O0.625Al0.25Hf0.125 glass, Ti-on-Al substitution, mean over sites; DFT-HSE06 (remark: this method missed its lab check; a learned potential made the glass); vertical CTL (+1 → 0) vs. VBM 5.09 eV; vertical charge transition level below the CBM, charge +1 to 0 0.64 eV; vertical CTL (0 → +1) vs. VBM 2.17 eV; vertical charge transition level below the CBM, charge 0 to +1 3.56 eV; vertical CTL (-1 → 0) vs. VBM 3.81 eV; vertical charge transition level below the CBM, charge -1 to 0 1.92 eV